Formula  Space group  Case  Theory  Surface energy [J/m²]
tetragonal ZnCuAgSiTe4  I-4  (101) face  r2SCAN  0.34